Calculated properties

Si-I, H_i-Au_Si, charge +1, spin 1/2, about C1 symmetry, nucleus: Au with 1 H at 1.73 Å and 4 Si at 2.36 to 2.60 Å, part of the defect, 2.49 Å from the atom with the most spin by PBEsol on HSE06 geometries (remark: transition-metal guests' couplings missed their lab check; rough, as it's sensitive to the k-mesh) => isotropic hyperfine parameter a for ¹⁹⁷Au -10.9 MHz, axial hyperfine constant b of the ¹⁹⁷Au nucleus (where A∥ = a + 2b) 13.4 MHz